Within DFT-LDA, tetragonal PtNiSi2 (110) [#99] (9.2 Å film) is found to have a mean distance to the closest neighbouring atom of 2.330 Å, a separation of the film's two opposite outermost atomic planes of 7.067 Å and a min. internuclear distance of 2.260 Å.
Within r2SCAN meta-GGA, monoclinic NaNiO2 (100) (10.0 Å film) is found to have a mean distance to the closest neighbouring atom of 1.974 Å, a separation of the film's two opposite outermost atomic planes of 9.402 Å and a min. internuclear distance of 1.842 Å.
Within PBE+D3(BJ), a 2D sheet of 3R-GaSe (4 layers) is found to have a mean distance to the closest neighbouring atom of 2.467 Å, a thickness between the outermost atoms of 28.64 Å and an average layer-to-layer distance of 7.939 Å.
The (10-11) surface of NaIn2 [P6/mmm] (8.3 Å film) was studied in DFT (PBE), where its mean distance to the closest neighbouring atom equals 3.137 Å, its separation of the film's two opposite outermost atomic planes equals 5.930 Å and its min. internuclear distance equals 3.018 Å.
The (110) surface of ZrTi2N2O [I4mm] (8.7 Å film) was studied in DFT (PBEsol), where its mean distance to the closest neighbouring atom equals 2.086 Å, its separation of the film's two opposite outermost atomic planes equals 6.822 Å and its min. internuclear distance equals 2.004 Å.
The (10-10) surface of wurtzite BP [P63mc] (8.3 Å film) was studied in DFT (PBEsol), where its mean distance to the closest neighbouring atom equals 1.900 Å, its separation of the film's two opposite outermost atomic planes equals 6.451 Å and its min. internuclear distance equals 1.828 Å.
Within r2SCAN meta-GGA, the (11-20) surface of KBiS2 [R-3m] (6.1 Å film) is found to have a mean distance to the closest neighbouring atom of 2.860 Å, a separation of the film's two opposite outermost atomic planes of 4.537 Å and a min. internuclear distance of 2.701 Å.
A 2D sheet of rhombohedral C [#166] (2 layers) was studied in rev-vdW-DF2, where its mean distance to the closest neighbouring atom equals 1.423 Å, its thickness between the outermost atoms equals 3.491 Å and its average layer-to-layer distance equals 3.491 Å.
Within DFT (PBEsol), trigonal SrSnMoO6 (11-20) [#149] (8.0 Å film) is found to have a mean distance to the closest neighbouring atom of 1.933 Å, a separation of the film's two opposite outermost atomic planes of 7.494 Å and a min. internuclear distance of 1.710 Å.
Within DFT (PBEsol), tetragonal SrCuMnAs2 (100) [#119] (6.0 Å film) is found to have a mean distance to the closest neighbouring atom of 2.534 Å, a separation of the film's two opposite outermost atomic planes of 4.343 Å and a min. internuclear distance of 2.317 Å.
A 2D sheet of monoclinic Bi3SbTe6 [#6] (2 layers) was studied in r2SCAN+D3(BJ), where its mean distance to the closest neighbouring atom equals 3.056 Å, its thickness between the outermost atoms equals 17.99 Å and its average layer-to-layer distance equals 10.48 Å.
Within DFT (PBEsol), a thin film exposing the (111) face of Fe3Ge (about 8 Å thick, with Pt for the outermost Fe) is found to have a mean distance to the closest neighbouring atom of 2.500 Å, a thickness between the outermost atoms of 6.855 Å and a distance from a substituent to the closest unsubstituted atom of the slab of 2.547 Å.
A sheet of W3S4Se2 [Cm] (2 layers) was studied in r2SCAN+D3(BJ), where its mean distance to the closest neighbouring atom equals 2.432 Å, its thickness between the outermost atoms equals 9.647 Å and its average layer-to-layer distance equals 6.356 Å.
L10 NiCu (101) (8.0 Å film) was studied in DFT-LDA, where its mean distance to the closest neighbouring atom equals 2.408 Å, its separation of the film's two opposite outermost atomic planes equals 6.041 Å and its min. internuclear distance equals 2.377 Å.
fluorite-type NiSi2 (110) (5.8 Å film) was studied in DFT (PBE), where its mean distance to the closest neighbouring atom equals 2.337 Å, its separation of the film's two opposite outermost atomic planes equals 3.971 Å and its min. internuclear distance equals 2.315 Å.
Within DFT (PBEsol), WC-type TaAs (11-20) (8.4 Å film) is found to have a mean distance to the closest neighbouring atom of 2.578 Å, a separation of the film's two opposite outermost atomic planes of 7.422 Å and a min. internuclear distance of 2.552 Å.
Within r2SCAN meta-GGA, orthorhombic Cu3Al (100) [#59] (4.2 Å film) is found to have a mean distance to the closest neighbouring atom of 2.562 Å, a separation of the film's two opposite outermost atomic planes of 2.165 Å and a min. internuclear distance of 2.557 Å.
Within DFT (PBEsol), a 2D sheet of HfZrTiSnS8 is found to have a mean distance to the closest neighbouring atom of 2.483 Å, a thickness between the outermost atoms of 3.094 Å, a unit-cell parameter a of 3.563 Å, a b of 12.42 Å, a Hf–neighbour distance averaged over the 6 closest atoms of 2.537 Å and a Zr–neighbour distance averaged over the 6 closest atoms of 2.538 Å.
hexagonal ZrSiC2 (10-10) [#186] (14.2 Å film) was studied in DFT (PBEsol), where its mean distance to the closest neighbouring atom equals 1.942 Å, its separation of the film's two opposite outermost atomic planes equals 13.95 Å and its min. internuclear distance equals 1.789 Å.
trigonal Ga2NP (11-20) [#156] (3.6 Å film) was studied in DFT (PBE), where its mean distance to the closest neighbouring atom equals 1.960 Å, its separation of the film's two opposite outermost atomic planes equals 2.736 Å and its min. internuclear distance equals 1.843 Å.
Within DFT (PBE), orthorhombic V2WGe6 (001) [#21] (13.3 Å film) is found to have a mean distance to the closest neighbouring atom of 2.544 Å, a separation of the film's two opposite outermost atomic planes of 11.51 Å and a min. internuclear distance of 2.461 Å.
Within DFT (PBEsol), orthorhombic NiPtGeSi (100) [#31] (7.1 Å film) is found to have a mean distance to the closest neighbouring atom of 2.335 Å, a separation of the film's two opposite outermost atomic planes of 5.461 Å and a min. internuclear distance of 2.263 Å.
The (10-11) surface of Ba2P [R-3m] (3.9 Å film) was studied in DFT (PBEsol), where its mean distance to the closest neighbouring atom equals 3.025 Å, its separation of the film's two opposite outermost atomic planes equals 1.086 Å and its min. internuclear distance equals 3.025 Å.
γ-CuBr (110) [#216] (8.1 Å film) was studied in r2SCAN meta-GGA, where its mean distance to the closest neighbouring atom equals 2.380 Å, its separation of the film's two opposite outermost atomic planes equals 6.479 Å and its min. internuclear distance equals 2.366 Å.
Within DFT (PBE), rhombohedral ZnSnBi2 (11-20) [#160] (7.0 Å film) is found to have a mean distance to the closest neighbouring atom of 2.825 Å, a separation of the film's two opposite outermost atomic planes of 5.249 Å and a min. internuclear distance of 2.738 Å.
Within DFT (PBEsol), hexagonal Pd2Si (10-10) [#189] (5.6 Å film) is found to have a mean distance to the closest neighbouring atom of 2.388 Å, a separation of the film's two opposite outermost atomic planes of 4.158 Å and a min. internuclear distance of 2.376 Å.
A 2D sheet of SbAsN2 was studied in DFT (PBE), where its mean distance to the closest neighbouring atom equals 1.953 Å, its thickness between the outermost atoms equals 2.482 Å, its unit-cell parameter a equals 5.163 Å, its b equals 5.184 Å, its As–neighbour distance averaged over the 3 closest atoms equals 1.919 Å and its Sb–neighbour distance averaged over the 3 closest atoms equals 2.111 Å.
Within PBE+D3(BJ), a 2D sheet of monoclinic NiPS3 [#12] (2 layers) (remark: not the ground state) is found to have a mean distance to the closest neighbouring atom of 2.122 Å, a thickness between the outermost atoms of 9.248 Å and an average layer-to-layer distance of 6.197 Å.
Within DFT (PBE), monoclinic NbAs2 (100) [#12] (16.4 Å film) is found to have a mean distance to the closest neighbouring atom of 2.634 Å, a separation of the film's two opposite outermost atomic planes of 14.80 Å and a min. internuclear distance of 2.505 Å.
Within DFT (PBEsol), tetragonal Fe5PtNi4 (110) [#123] (7.2 Å film) is found to have a mean distance to the closest neighbouring atom of 2.436 Å, a separation of the film's two opposite outermost atomic planes of 5.780 Å and a min. internuclear distance of 2.386 Å.
orthorhombic TiSiO4 (100) [#65] (15.6 Å film) was studied in DFT (PBEsol), where its mean distance to the closest neighbouring atom equals 1.799 Å, its separation of the film's two opposite outermost atomic planes equals 15.08 Å and its min. internuclear distance equals 1.690 Å.
tetragonal Cu2ScN2I (100) [#119] (6.1 Å film) was studied in DFT (PBE), where its mean distance to the closest neighbouring atom equals 2.128 Å, its separation of the film's two opposite outermost atomic planes equals 6.085 Å and its min. internuclear distance equals 1.865 Å.